crystal, symmetry, case, measured, theory, remark, result
Mg2PI, No. 160, -, -, PBE+D3(BJ), -, C33 36.56 GPa; C44 5.73 GPa
cubic lead zirconate, No. 221, -, "density 7.9826 g/cm³ (cubic perovskite, 520 K, X-ray density from lattice constant)", DFT (PBEsol), doubtful, volumetric mass density 8.144 g cm⁻³
ZrSe2, P-3m1, -, -, PBE+D3(BJ), -, cell volume per atom 24.2 Å³/atom
Al4CuNi2Co, No. 47, +1.5% uniaxial strain along [001], -, DFT (PBEsol), -, cell volume per atom 11.9 Å³/atom